Calculated properties

[HISS] 4H-carborundum in #186, Irᵢ defect, spin state with total moment 1 μB for defect charge +2 and 0 μB for defect charge +1, metastable form of the defect at charge +1 (remark: one charge is never the lowest (negative U); a lower electronic state was found; such barriers missed their lab check, and real ones can be far lower): classical capture barrier from the configuration-coordinate curves (hole capture at charge +1) = 0.87 eV, Marcus capture barrier (hole capture at charge +1) = 0.43 eV
[hybrid DFT (HSE06)] indium gallium zinc oxide in #10, V_In defect, cation-ordered model, 6-fold O-coordinated In site, mean neighbour distance 2.19 Å, spin moment 1 μB at charge -2 and 0 μB at charge -3 (remark: the carrier changes its orbital on the way; such barriers missed their lab check, and real ones can be far lower): classical capture barrier from the configuration-coordinate curves (electron capture at charge -2) = 0.02 eV, Marcus capture barrier (electron capture at charge -2) = 0.06 eV, Marcus capture barrier (hole capture at charge -3) = 0.04 eV
[DD-r²SCAN] beta-trisilicon tetranitride in #176, Hᵢ defect, spin state with total moment 1 μB for defect charge 0 and 0 μB for defect charge -1, metastable form of the defect at charge 0 (remark: one charge is never the lowest (negative U); from an extrapolated curve; such barriers missed their lab check, and real ones can be far lower): classical capture barrier from the configuration-coordinate curves (hole capture at charge -1) = 0.23 eV
[HISS] monoclinic hafnium dioxide, Nb_Hf–V_O pair, 3-fold Hf-coordinated O site, mean distance 2.08 Å, total magnetic moment 1 μB for q = -2 and 2 μB for q = -3, metastable configuration for q = -2 (remark: a lower electronic state was found; the spin is unsure; the carrier changes its orbital on the way; such barriers missed their lab check, and real ones can be far lower): classical capture barrier from the configuration-coordinate curves (electron capture at charge -2) = 0.05 eV, Marcus capture barrier (electron capture at charge -2) = 0.04 eV
[DD-r²SCAN] corundum (aluminium oxide), Cᵢ defect, spin state with total moment 0 μB for defect charge +4 and 1 μB for defect charge +3, metastable form of the defect at charge +4 (remark: the same atoms are lower as another defect; an unsure charge correction; such barriers missed their lab check, and real ones can be far lower): classical capture barrier from the configuration-coordinate curves (hole capture at charge +3) = 0.05 eV, Marcus capture barrier (hole capture at charge +3) = 0.02 eV
[HISS] β-gallia in #12, N_O defect, 3-fold Ga-coordinated O site, mean distance 1.87 Å, total magnetic moment 1 μB for q = +2 and 0 μB for q = +1, metastable configuration for q = +2 (remark: the carrier changes its orbital on the way; the host also self-traps holes; such barriers missed their lab check, and real ones can be far lower): classical capture barrier from the configuration-coordinate curves (hole capture at charge +1) = 0.15 eV, Marcus capture barrier (hole capture at charge +1) = 0.12 eV
[DD-r²SCAN] c-elemental silicon, Pt_Si–Naᵢ pair, total magnetization (μB): 0 for q = +1, 1 for q = 0 (remark: the spin is unsure; the carrier changes its orbital on the way; from an extrapolated curve; such barriers missed their lab check, and real ones can be far lower): classical capture barrier from the configuration-coordinate curves (electron capture at charge +1) = 0.63 eV
[hybrid DFT (HSE06)] wurtzite GaN in P63mc, Cr on Ga's site, net spin 2 μB at charge +1 and 3 μB at charge 0 (remark: from an extrapolated curve; such barriers missed their lab check, and real ones can be far lower): classical capture barrier from the configuration-coordinate curves (electron capture at charge +1) = 0.06 eV
[hybrid DFT (HSE06)] hexagonal lanthanum(III) oxide in #164, V_O defect, 6-fold La-coordinated O site, mean distance 2.73 Å, total magnetic moment 0 μB for q = +2 and 1 μB for q = +1, metastable configuration for q = +2 (remark: the host also self-traps holes; such barriers missed their lab check, and real ones can be far lower): classical capture barrier from the configuration-coordinate curves (hole capture at charge +1) = 2.10 eV, Marcus capture barrier (hole capture at charge +1) = 1.22 eV
[DFT (r2SCAN)] alpha-quartz silicon(IV) oxide in #154, As_O defect, spin state with total moment 1 μB for defect charge +2 and 0 μB for defect charge +1, metastable form of the defect at charge +2 (remark: the spin is unsure; a lower state was found; such barriers missed their lab check, and real ones can be far lower): classical capture barrier from the configuration-coordinate curves (hole capture at charge +1) = 0.28 eV
[HISS] diamond-cubic germanium, Mnᵢ defect, total magnetization (μB): 5 for q = +2, 4 for q = +1 (remark: from an extrapolated curve; such barriers missed their lab check, and real ones can be far lower): classical capture barrier from the configuration-coordinate curves (electron capture at charge +2) = 0.33 eV
[DFT (r2SCAN)] hafnium zirconate in #7, Cu_Hf defect, spin state with total moment 3 μB for defect charge +2 and 4 μB for defect charge +1, metastable form of the defect at charge +2 (remark: the same atoms are lower as another defect; may be a broken-symmetry spin state; one charge is never the lowest (negative U); the spin is unsure; one charge would lose its carrier to a band; the host also self-traps holes; from an extrapolated curve; such barriers missed their lab check, and real ones can be far lower): classical capture barrier from the configuration-coordinate curves (hole capture at charge +1) = 0.24 eV, Marcus capture barrier (hole capture at charge +1) = 0.24 eV